Simulation summary

CaTi2N2 (space group I4/mmm) by r2SCAN meta-GGA -> total magnetic moment per atom 0.00 Bohr magnetons per atom
BaCu$_4$As$_2$ (space group R$\bar{3}$m) by r²SCAN+rVV10 -> total magnetic moment per atom 0.00 Bohr magnetons per atom
ZnAl2Se4 (space group Fd-3m) by r²SCAN+rVV10 -> total magnetic moment per atom 0.00 Bohr magnetons per atom
Li2Ca2(CO3)3 (space group R32) by r2SCAN meta-GGA -> total magnetic moment per atom 0.00 Bohr magnetons per atom
SnAs$_4$ (space group R$\bar{3}$m) by rev-vdW-DF2 -> total magnetic moment per atom 0.00 Bohr magnetons per atom
LuCrC$_2$ (space group Pnma) by r2SCAN meta-GGA -> total magnetic moment per atom 0.18 Bohr magnetons per atom
Sb$_2$Po$_2$Te (space group P$\bar{3}$m1) by r²SCAN+rVV10 -> total magnetic moment per atom 0.00 Bohr magnetons per atom
AlSbO$_4$ (space group I$\bar{4}$) by r²SCAN+rVV10 -> total magnetic moment per atom 0.00 Bohr magnetons per atom